First-principles data

Ba2Au4Ga3Si (space group No. 115) by r²SCAN → average Ba Bader charge 1.32 e, average Au Bader charge -0.97 e, average Ga Bader charge 0.35 e, average Si Bader charge 0.20 e